When perovskite BaTiO3 with 1 La for Ba and 1 N for O in 8 formula units (lowest arrangement found, stress-free, space group Cm, pseudocubic axes a ≤ b ≤ c) is calculated with LDA (remark: the same calculation in r2SCAN+rVV10 missed its lab check; the cell is polar, so this may be a frozen ferroelectric's response), the frequency of the a-polarised soft phonon is 74 cm^-1, the polar soft-mode frequency ω_SM along b is 74 cm^-1, the polar soft-mode frequency ω_SM along c is 81 cm^-1, the fractional soft-mode contribution to ε_ion along a is 0.21, the proportion of the ionic dielectric response along b arising from the soft phonon is 0.21 and the soft-mode fraction of the ionic dielectric constant along c is 0.12.